Relaxed structures from a DFT study of Cu on Ga's site at the P core of the Lomer edge dislocation in GaP (F-43m)

They can include metastable forms and reference structures, such as a clean host or a free molecule. Learned potentials proposed many of the starting structures, and made any amorphous part.

The defect in the dipole's cell (CuGa279P280, charge +2), relaxed in r2SCAN:
560
Lattice="19.1433 -19.3605 -1.9294 19.1434 19.3605 1.9258 0 0 15.4207" pbc="T T T"
Ga 19.153 -17.303 -0.004
P 17.345 -15.87 -0.005
P 21.173 -15.923 -0.006
Ga 19.656 -11.775 -0.007
Ga 23.496 -11.813 -0.006
Ga 15.906 -11.676 -0.006
Ga 12.136 -11.514 -0.004
P 25.49 -10.465 -0.004
P 21.592 -10.396 -0.007
P 10.193 -10.263 -0.002
P 14.07 -10.265 -0.006
P 17.815 -10.336 -0.007
Ga 8.28 -6.421 0.001
Ga 12.125 -6.425 -0.004
Ga 15.883 -6.306 -0.008
Ga 19.608 -6.221 -0.005
Ga 23.46 -6.21 -0.005
Ga 27.379 -6.132 -0.004
Ga 31.311 -6.131 -0.002
P 10.204 -5.177 0
P 6.454 -5.021 0.006
P 13.953 -5.021 -0.006
P 17.667 -4.838 -0.004
P 21.479 -4.823 -0.003
P 25.36 -4.774 -0.004
P 33.336 -4.775 -0.002
P 29.345 -4.662 -0.002
Ga 8.987 -1.209 0.003
Ga 11.429 -1.206 0
Ga 5.308 -0.791 0.002
Ga 15.106 -0.786 -0.001
Ga 1.453 -0.715 0
Ga 18.97 -0.702 0.001
Ga 35.854 -0.673 -0.004
Ga 22.887 -0.631 0.009
Ga 26.727 -0.576 -0.023
Ga 31.902 -0.579 -0.002
P 18.774 -18.648 1.924
Ga 21.393 -14.556 1.922
Ga 17.575 -14.512 1.922
P 23.405 -13.213 1.921
P 19.535 -13.143 1.92
P 15.825 -12.997 1.921
Ga 10.196 -8.973 1.925
Ga 14.072 -8.975 1.921
Ga 17.83 -8.997 1.92
Ga 21.605 -9.003 1.921
Ga 25.486 -9.03 1.923
P 8.263 -7.708 1.929
P 12.137 -7.713 1.923
P 15.944 -7.622 1.92
P 19.694 -7.591 1.921
P 23.532 -7.617 1.922
P 27.416 -7.571 1.924
Ga 10.208 -3.906 1.927
Ga 6.555 -3.712 1.935
Ga 13.856 -3.712 1.92
Ga 17.484 -3.479 1.922
Ga 21.309 -3.441 1.922
Ga 25.239 -3.369 1.923
Ga 33.461 -3.376 1.925
Ga 29.32 -3.22 1.924
P 8.459 -2.448 1.93
P 11.955 -2.445 1.929
P 4.901 -2.127 1.929
P 15.509 -2.125 1.926
P 19.3 -2.058 1.925
P 23.166 -2.023 1.923
P 35.543 -2.035 1.924
P 27.148 -1.914 1.924
P 31.535 -1.932 1.924
Ga 7.867 1.824 1.927
Ga 12.56 1.826 1.928
Ga 3.879 2.011 1.926
Ga 16.56 2.014 1.927
Ga 20.478 2.071 1.924
Cu 24.136 2.071 1.925
Ga 34.501 2.116 1.922
Ga 27.634 2.535 1.925
Ga 30.962 2.574 1.924
P 10.21 2.977 1.927
P 5.991 3.317 1.924
P 14.438 3.318 1.93
P 18.421 3.439 1.929
P 22.32 3.501 1.927
P 25.66 3.694 1.931
P 32.912 3.77 1.922
P 29.288 4.107 1.923
Ga 8.268 7.411 1.926
Ga 12.142 7.41 1.928
Ga 16.057 7.547 1.93
Ga 19.891 7.586 1.931
Ga 23.638 7.679 1.929
Ga 27.391 7.838 1.925
P 10.205 8.873 1.927
P 14.061 8.895 1.928
P 17.956 8.968 1.93
P 21.733 9.025 1.931
P 25.47 9.099 1.928
Ga 16.093 13.147 1.928
Ga 19.946 13.133 1.929
Ga 23.668 13.054 1.933
P 18.076 14.531 1.927
P 21.884 14.519 1.929
P 21.178 -15.923 3.849
Ga 19.657 -11.775 3.848
Ga 23.496 -11.813 3.849
Ga 15.907 -11.676 3.848
Ga 12.136 -11.516 3.848
P 21.593 -10.395 3.848
P 10.192 -10.266 3.848
P 14.07 -10.266 3.847
P 17.815 -10.336 3.847
Ga 12.125 -6.426 3.85
Ga 15.884 -6.307 3.846
Ga 19.608 -6.22 3.848
Ga 23.46 -6.21 3.85
P 13.953 -5.022 3.849
P 17.667 -4.837 3.849
P 21.479 -4.823 3.848
Ga 18.97 -0.701 3.847
Ga 22.887 -0.627 3.834
Ga 31.902 -0.579 3.85
P 24.709 0.837 3.8
Ga 21.964 4.835 3.824
Ga 25.623 5.047 3.836
Ga 33.031 5.086 3.848
Ga 29.33 5.353 3.848
P 27.389 6.549 3.845
P 31.266 6.564 3.846
Ga 19.161 -17.304 3.851
P 17.357 -15.869 3.85
P 25.491 -10.465 3.85
Ga 8.281 -6.422 3.856
Ga 27.379 -6.132 3.852
Ga 31.311 -6.132 3.852
P 10.205 -5.178 3.855
P 6.454 -5.021 3.862
P 25.36 -4.774 3.85
P 33.336 -4.776 3.852
P 29.346 -4.662 3.85
Ga 8.986 -1.21 3.859
Ga 11.429 -1.207 3.854
Ga 5.308 -0.791 3.857
Ga 15.105 -0.786 3.851
Ga 1.453 -0.715 3.855
Ga 35.854 -0.673 3.85
Ga 26.73 -0.577 3.872
P 7.421 0.498 3.854
P 12.993 0.501 3.858
P 3.507 0.666 3.853
P 16.911 0.668 3.856
P 20.8 0.721 3.853
P 34.032 0.784 3.851
P 28.218 1.275 3.855
P 30.456 1.292 3.852
Ga 10.207 4.45 3.854
Ga 6.156 4.707 3.852
Ga 14.261 4.707 3.856
Ga 18.168 4.805 3.853
P 8.247 5.961 3.853
P 12.166 5.96 3.855
P 16.152 6.147 3.857
P 20.016 6.226 3.86
P 23.713 6.365 3.861
Ga 10.204 10.321 3.854
Ga 14.065 10.329 3.856
Ga 17.946 10.355 3.858
Ga 21.72 10.362 3.859
Ga 25.474 10.388 3.856
P 16.018 11.742 3.856
P 23.604 11.74 3.86
P 12.135 11.789 3.854
P 19.856 11.766 3.857
Ga 18.254 15.904 3.855
Ga 22.072 15.874 3.856
P 20.259 17.296 3.853
P 18.777 -18.647 5.779
Ga 21.395 -14.556 5.777
Ga 17.579 -14.511 5.777
P 23.406 -13.212 5.776
P 19.538 -13.142 5.776
P 15.831 -12.995 5.777
Ga 10.196 -8.976 5.777
Ga 14.072 -8.976 5.775
Ga 17.83 -8.997 5.774
Ga 21.605 -9.004 5.776
Ga 25.487 -9.031 5.778
P 8.265 -7.709 5.784
P 12.137 -7.715 5.777
P 15.944 -7.623 5.774
P 19.694 -7.591 5.774
P 23.532 -7.618 5.777
P 27.416 -7.573 5.778
Ga 10.209 -3.906 5.782
Ga 6.556 -3.711 5.79
Ga 13.855 -3.714 5.775
Ga 17.482 -3.48 5.775
Ga 21.306 -3.44 5.769
Ga 25.235 -3.376 5.78
Ga 33.464 -3.377 5.779
Ga 29.339 -3.234 5.782
P 8.459 -2.448 5.786
P 11.955 -2.444 5.785
P 4.901 -2.127 5.784
P 15.508 -2.125 5.78
P 19.298 -2.056 5.776
P 23.165 -2.019 5.767
P 35.545 -2.034 5.778
P 27.163 -1.939 5.783
P 31.539 -1.932 5.779
Ga 7.867 1.825 5.782
Ga 12.549 1.827 5.784
Ga 3.882 2.011 5.781
Ga 16.535 2.015 5.784
Ga 20.407 2.063 5.781
Ga 24.195 2.07 5.754
Ga 34.518 2.114 5.777
Ga 27.694 2.567 5.773
Ga 30.993 2.57 5.777
P 10.206 2.977 5.782
P 5.992 3.317 5.779
P 14.422 3.319 5.785
P 18.383 3.438 5.783
P 22.217 3.486 5.769
P 25.75 3.762 5.785
P 32.936 3.77 5.777
P 29.344 4.117 5.779
Ga 8.268 7.411 5.781
Ga 12.142 7.41 5.782
Ga 16.059 7.546 5.784
Ga 19.894 7.586 5.786
Ga 23.637 7.684 5.785
Ga 27.39 7.835 5.774
P 10.205 8.873 5.781
P 14.062 8.894 5.783
P 17.957 8.966 5.786
P 21.732 9.027 5.788
P 25.472 9.099 5.784
Ga 16.094 13.146 5.783
Ga 19.946 13.133 5.785
Ga 23.668 13.053 5.788
P 18.076 14.531 5.782
P 21.885 14.519 5.784
Ga 19.162 -17.304 7.707
P 17.358 -15.869 7.705
P 21.178 -15.923 7.704
Ga 19.658 -11.775 7.704
Ga 23.496 -11.813 7.705
Ga 15.91 -11.674 7.705
Ga 12.143 -11.511 7.707
P 25.491 -10.465 7.706
P 21.594 -10.395 7.703
P 10.2 -10.259 7.709
P 14.075 -10.262 7.705
P 17.818 -10.334 7.703
Ga 8.281 -6.423 7.712
Ga 12.123 -6.43 7.706
Ga 15.883 -6.308 7.701
Ga 19.607 -6.22 7.7
Ga 23.457 -6.213 7.705
Ga 27.38 -6.136 7.707
Ga 31.316 -6.137 7.708
P 10.205 -5.178 7.711
P 6.455 -5.021 7.717
P 13.951 -5.025 7.705
P 17.666 -4.837 7.703
P 21.479 -4.821 7.699
P 25.359 -4.779 7.706
P 33.337 -4.776 7.707
P 29.35 -4.669 7.708
Ga 8.986 -1.21 7.715
Ga 11.428 -1.207 7.711
Ga 5.309 -0.791 7.712
Ga 15.102 -0.788 7.708
Ga 1.454 -0.716 7.71
Ga 18.961 -0.711 7.707
Ga 22.85 -0.673 7.705
Ga 35.857 -0.674 7.706
Ga 26.786 -0.588 7.708
Ga 31.907 -0.581 7.706
P 7.422 0.499 7.709
P 12.991 0.501 7.713
P 3.508 0.666 7.708
P 16.905 0.667 7.711
P 20.784 0.714 7.708
P 24.67 0.782 7.715
P 34.036 0.785 7.705
P 28.227 1.291 7.706
P 30.466 1.294 7.706
Ga 10.206 4.45 7.71
Ga 6.156 4.707 7.707
Ga 14.257 4.707 7.712
Ga 18.162 4.804 7.711
Ga 21.977 4.835 7.699
Ga 25.652 5.082 7.708
Ga 33.037 5.089 7.704
Ga 29.344 5.361 7.706
P 8.247 5.962 7.708
P 12.164 5.961 7.71
P 16.149 6.148 7.712
P 20.02 6.215 7.711
P 23.719 6.363 7.711
P 27.411 6.568 7.708
P 31.277 6.571 7.705
Ga 10.205 10.32 7.709
Ga 14.065 10.328 7.71
Ga 17.946 10.354 7.713
Ga 21.72 10.363 7.715
Ga 25.475 10.387 7.712
P 16.019 11.742 7.711
P 23.605 11.739 7.715
P 12.136 11.789 7.708
P 19.856 11.767 7.713
Ga 18.255 15.905 7.709
Ga 22.072 15.874 7.712
P 20.259 17.296 7.708
P 18.776 -18.647 9.634
Ga 21.395 -14.556 9.633
Ga 17.579 -14.512 9.633
P 23.406 -13.212 9.632
P 19.538 -13.142 9.631
P 15.831 -12.996 9.632
Ga 10.195 -8.976 9.64
Ga 14.072 -8.975 9.634
Ga 17.831 -8.994 9.63
Ga 21.604 -9.004 9.632
Ga 25.486 -9.032 9.634
P 8.264 -7.709 9.64
P 12.136 -7.715 9.638
P 15.945 -7.621 9.632
P 19.696 -7.587 9.631
P 23.531 -7.618 9.633
P 27.416 -7.574 9.634
Ga 10.207 -3.906 9.638
Ga 6.555 -3.712 9.645
Ga 13.854 -3.714 9.63
Ga 17.48 -3.482 9.633
Ga 21.298 -3.454 9.633
Ga 25.232 -3.381 9.634
Ga 33.465 -3.379 9.635
Ga 29.344 -3.237 9.635
P 8.458 -2.448 9.642
P 11.953 -2.446 9.64
P 4.901 -2.127 9.639
P 15.507 -2.127 9.636
P 19.295 -2.062 9.635
P 23.153 -2.037 9.633
P 35.546 -2.035 9.634
P 27.159 -1.937 9.635
P 31.541 -1.933 9.634
Ga 7.867 1.825 9.637
Ga 12.548 1.826 9.639
Ga 3.883 2.011 9.636
Ga 16.532 2.013 9.639
Ga 20.398 2.055 9.637
Ga 24.18 2.106 9.636
Ga 34.519 2.115 9.633
Ga 27.697 2.567 9.635
Ga 30.996 2.571 9.634
P 10.206 2.977 9.637
P 5.993 3.318 9.634
P 14.42 3.319 9.64
P 18.379 3.438 9.64
P 22.2 3.49 9.638
P 25.755 3.768 9.638
P 32.938 3.771 9.632
P 29.345 4.118 9.634
Ga 8.269 7.411 9.636
Ga 12.142 7.41 9.638
Ga 16.058 7.546 9.639
Ga 19.897 7.579 9.64
Ga 23.638 7.682 9.639
Ga 27.402 7.846 9.636
P 10.205 8.873 9.636
P 14.062 8.894 9.638
P 17.96 8.962 9.64
P 21.733 9.024 9.641
P 25.473 9.096 9.639
Ga 16.094 13.146 9.638
Ga 19.946 13.134 9.64
Ga 23.669 13.054 9.643
P 18.077 14.531 9.637
P 21.885 14.52 9.639
Ga 19.161 -17.304 11.562
P 17.357 -15.869 11.56
P 21.177 -15.923 11.56
Ga 19.656 -11.775 11.559
Ga 23.495 -11.813 11.56
Ga 15.907 -11.675 11.56
Ga 12.135 -11.516 11.565
P 25.49 -10.466 11.561
P 21.592 -10.395 11.559
P 10.191 -10.268 11.571
P 14.069 -10.266 11.562
P 17.816 -10.335 11.558
Ga 8.28 -6.422 11.567
Ga 12.125 -6.425 11.562
Ga 15.883 -6.306 11.559
Ga 19.607 -6.22 11.562
Ga 23.458 -6.214 11.561
Ga 27.38 -6.136 11.562
Ga 31.316 -6.136 11.562
P 10.204 -5.178 11.566
P 6.454 -5.021 11.572
P 13.953 -5.022 11.561
P 17.667 -4.837 11.562
P 21.479 -4.823 11.564
P 25.359 -4.779 11.561
P 33.337 -4.776 11.563
P 29.35 -4.669 11.562
Ga 8.986 -1.209 11.57
Ga 11.428 -1.206 11.565
Ga 5.309 -0.791 11.568
Ga 15.104 -0.788 11.563
Ga 1.454 -0.716 11.566
Ga 18.961 -0.711 11.564
Ga 22.85 -0.674 11.563
Ga 35.857 -0.673 11.562
Ga 26.785 -0.588 11.562
Ga 31.907 -0.581 11.562
P 7.421 0.499 11.564
P 12.992 0.501 11.568
P 3.508 0.666 11.563
P 16.905 0.667 11.566
P 20.784 0.713 11.565
P 24.67 0.781 11.556
P 34.035 0.785 11.56
P 28.226 1.291 11.564
P 30.466 1.293 11.562
Ga 10.206 4.45 11.565
Ga 6.156 4.707 11.562
Ga 14.257 4.707 11.567
Ga 18.162 4.804 11.568
Ga 21.977 4.835 11.578
Ga 25.651 5.081 11.568
Ga 33.037 5.089 11.561
Ga 29.344 5.361 11.562
P 8.247 5.961 11.564
P 12.164 5.961 11.566
P 16.148 6.148 11.568
P 20.019 6.215 11.57
P 23.718 6.362 11.567
P 27.41 6.567 11.565
P 31.277 6.57 11.56
Ga 10.205 10.318 11.564
Ga 14.067 10.326 11.566
Ga 17.946 10.354 11.566
Ga 21.72 10.363 11.569
Ga 25.474 10.387 11.566
P 16.019 11.742 11.565
P 23.604 11.739 11.569
P 12.137 11.786 11.565
P 19.856 11.767 11.567
Ga 18.256 15.904 11.565
Ga 22.072 15.874 11.567
P 20.26 17.296 11.564
P 18.774 -18.648 13.489
Ga 21.393 -14.556 13.488
Ga 17.574 -14.512 13.488
P 23.405 -13.213 13.487
P 19.534 -13.143 13.487
P 15.825 -12.997 13.488
Ga 10.196 -8.973 13.493
Ga 14.071 -8.974 13.488
Ga 17.83 -8.997 13.486
Ga 21.605 -9.004 13.487
Ga 25.486 -9.031 13.489
P 8.263 -7.708 13.495
P 12.137 -7.713 13.491
P 15.944 -7.622 13.487
P 19.694 -7.591 13.488
P 23.532 -7.618 13.489
P 27.416 -7.573 13.49
Ga 10.208 -3.905 13.492
Ga 6.555 -3.712 13.501
Ga 13.856 -3.711 13.487
Ga 17.484 -3.479 13.491
Ga 21.306 -3.442 13.495
Ga 25.235 -3.376 13.487
Ga 33.464 -3.377 13.49
Ga 29.338 -3.234 13.488
P 8.458 -2.448 13.496
P 11.954 -2.445 13.495
P 4.901 -2.127 13.494
P 15.509 -2.124 13.492
P 19.299 -2.057 13.494
P 23.164 -2.023 13.499
P 35.545 -2.035 13.49
P 27.162 -1.939 13.487
P 31.539 -1.932 13.49
Ga 7.867 1.825 13.492
Ga 12.55 1.826 13.493
Ga 3.882 2.011 13.491
Ga 16.535 2.014 13.493
Ga 20.407 2.063 13.492
Ga 24.192 2.067 13.518
Ga 34.517 2.114 13.488
Ga 27.692 2.567 13.497
Ga 30.992 2.569 13.492
P 10.206 2.977 13.493
P 5.992 3.318 13.489
P 14.422 3.319 13.496
P 18.382 3.439 13.497
P 22.216 3.486 13.508
P 25.747 3.76 13.492
P 32.935 3.769 13.488
P 29.343 4.117 13.489
Ga 8.268 7.411 13.492
Ga 12.142 7.41 13.494
Ga 16.058 7.546 13.496
Ga 19.892 7.586 13.495
Ga 23.636 7.684 13.494
Ga 27.388 7.834 13.498
P 10.205 8.873 13.493
P 14.062 8.894 13.494
P 17.956 8.967 13.494
P 21.731 9.026 13.495
P 25.47 9.099 13.495
Ga 16.095 13.146 13.493
Ga 19.946 13.133 13.495
Ga 23.668 13.054 13.498
P 18.077 14.531 13.493
P 21.885 14.519 13.494
P 7.421 0.499 15.419
P 12.994 0.501 15.422
P 3.507 0.666 15.418
P 16.911 0.668 15.421
P 20.801 0.719 15.419
P 34.031 0.784 15.415
P 28.216 1.276 15.415
P 30.454 1.291 15.417
Ga 10.207 4.45 15.42
Ga 6.155 4.707 15.418
Ga 14.26 4.707 15.423
Ga 18.166 4.805 15.426
Ga 25.618 5.043 15.441
Ga 33.03 5.086 15.415
Ga 29.328 5.353 15.42
P 8.247 5.961 15.419
P 12.165 5.96 15.421
P 16.15 6.148 15.424
P 20.013 6.227 15.42
P 23.711 6.364 15.419
P 27.386 6.546 15.429
P 31.265 6.563 15.419
Ga 10.204 10.32 15.42
Ga 14.065 10.328 15.421
Ga 17.945 10.355 15.422
Ga 21.72 10.362 15.425
Ga 25.473 10.388 15.422
P 16.018 11.742 15.421
P 23.603 11.74 15.425
P 12.136 11.789 15.421
P 19.856 11.766 15.422
Ga 18.255 15.904 15.42
Ga 22.072 15.874 15.422
P 20.259 17.296 15.419
P 24.704 0.833 15.472
Ga 21.959 4.836 15.452
